We ran r2SCAN on EuMnSbF (space group P4/nmm, tetragonal) and found that its Eu 5d orbital occupancy per atom is 1.1, its band center ε_5d − E_VBM of occupied Eu states is -5.25 eV, its Eu 4f orbital occupancy per atom is 6.9, its band center ε_4f − E_VBM of occupied Eu states is -0.12 eV, its Mn 3d orbital occupancy per atom is 5.5 and its band center ε_3d − E_VBM of occupied Mn states is -3.73 eV.

When Ta2CoRhSn2 (space group Pm) is calculated with r2SCAN, the Ta 5d orbital occupancy per atom is 3.9, the band center ε_5d − E_VBM of occupied Ta states is -2.02 eV, the Co 3d orbital occupancy per atom is 8.0, the band center ε_3d − E_VBM of occupied Co states is -1.62 eV, the Rh 4d orbital occupancy per atom is 8.3 and the band center ε_4d − E_VBM of occupied Rh states is -3.03 eV.

When Y3ZnSn3 (space group C2/m, monoclinic) is calculated with r2SCAN, the Y 4d orbital occupancy per atom is 2.2, the yttrium 4d band centre (filled states only, Fermi level at zero) is -1.96 eV, the Zn 3d orbital occupancy per atom is 9.9, the zinc 3d band centre (filled states only, Fermi level at zero) is -7.76 eV, the Sn 5s orbital occupancy per atom is 1.4 and the tin 5s band centre (filled states only, Fermi level at zero) is -7.76 eV.

We ran r2SCAN on Sr3In7Ga2 (space group Cmmm, orthorhombic) and found that its Ga 4p orbital occupancy per atom is 2.4 and its gallium 4p band centre (filled states only, Fermi level at zero) is -3.05 eV.

When FeSnSbO6 (space group P4_2nm, tetragonal) is calculated with r2SCAN+U, the Sb 5s orbital occupancy per atom is 0.7, the band center ε_5s − E_VBM of occupied Sb states is -8.31 eV, the Sb 5p orbital occupancy per atom is 1.0, the band center ε_5p − E_VBM of occupied Sb states is -4.81 eV, the O 2p orbital occupancy per atom is 5.1 and the band center ε_2p − E_VBM of occupied O states is -2.67 eV.

We ran r2SCAN on La2Nb2O5S2 (space group I4/mmm, tetragonal) and found that its La 5d orbital occupancy per atom is 1.3, its lanthanum 5d band centre (filled states only, Fermi level at zero) is -5.18 eV, its La 4f orbital occupancy per atom is 0.2, its lanthanum 4f band centre (filled states only, Fermi level at zero) is -4.05 eV, its Nb 4d orbital occupancy per atom is 2.9 and its niobium 4d band centre (filled states only, Fermi level at zero) is -5.21 eV.

When MgV2O2F6 (space group P1) is calculated with r2SCAN+U, the V 3d orbital occupancy per atom is 2.9, the band center ε_3d − E_VBM of occupied V states is -3.59 eV, the O 2p orbital occupancy per atom is 4.6, the band center ε_2p − E_VBM of occupied O states is -3.82 eV, the F 2p orbital occupancy per atom is 5.7 and the band center ε_2p − E_VBM of occupied F states is -4.35 eV.

When HfCuGa2 (space group P4/mmm, tetragonal) is calculated with r2SCAN, the Ga 4p orbital occupancy per atom is 2.3 and the gallium 4p band centre (filled states only, Fermi level at zero) is -3.63 eV.

We ran r2SCAN+rVV10 on TiV2Te6 (space group P-1) and found that its Te 5p orbital occupancy per atom is 4.3 and its tellurium 5p band centre (filled states only, Fermi level at zero) is -2.70 eV.

When LaCu3Ga2 (space group P6_3/mmc, hexagonal) is calculated with r2SCAN, the Ga 4s orbital occupancy per atom is 1.3, the gallium 4s band centre (filled states only, Fermi level at zero) is -6.48 eV, the Ga 4p orbital occupancy per atom is 2.5 and the gallium 4p band centre (filled states only, Fermi level at zero) is -2.65 eV.

We ran r2SCAN on CaAg3Al2 (space group P6/mmm, hexagonal) and found that its Ag 4d orbital occupancy per atom is 9.8, its silver 4d band centre (filled states only, Fermi level at zero) is -5.48 eV, its Al 3p orbital occupancy per atom is 2.7 and its aluminum 3p band centre (filled states only, Fermi level at zero) is -3.02 eV.

When SrMoON2 (space group Pmc2_1, orthorhombic) is calculated with r2SCAN, the Mo 4d orbital occupancy per atom is 3.7, the band center ε_4d − E_VBM of occupied Mo states is -4.39 eV, the O 2p orbital occupancy per atom is 5.0, the band center ε_2p − E_VBM of occupied O states is -3.40 eV, the N 2p orbital occupancy per atom is 4.1 and the band center ε_2p − E_VBM of occupied N states is -2.70 eV.

We ran r2SCAN on BaZr(PO4)2 (space group P-3m1, trigonal) and found that its O 2p orbital occupancy per atom is 5.0 and its band center ε_2p − E_VBM of occupied O states is -2.56 eV.

We ran r2SCAN+rVV10 on C6H8CdN10O4 (space group C2/c) and found that its N 2p orbital occupancy per atom is 3.4, its band center ε_2p − E_VBM of occupied N states is -4.78 eV, its H 1s orbital occupancy per atom is 0.6 and its band center ε_1s − E_VBM of occupied H states is -6.64 eV.

We ran r2SCAN on Pd3AuSn (space group Cmcm) and found that its Pd 4d orbital occupancy per atom is 9.4, its palladium 4d band centre (filled states only, Fermi level at zero) is -2.65 eV, its Au 5d orbital occupancy per atom is 9.7, its gold 5d band centre (filled states only, Fermi level at zero) is -4.51 eV, its Sn 5s orbital occupancy per atom is 1.4 and its tin 5s band centre (filled states only, Fermi level at zero) is -7.81 eV.

When Cs3Tl2PuO6 (space group C2/m) is calculated with r2SCAN+U, the Cs 5p orbital occupancy per atom is 5.9, the band center ε_5p − E_VBM of occupied Cs states is -7.65 eV, the Tl 6s orbital occupancy per atom is 1.8, the band center ε_6s − E_VBM of occupied Tl states is -3.19 eV, the Tl 6p orbital occupancy per atom is 0.7 and the band center ε_6p − E_VBM of occupied Tl states is -1.99 eV.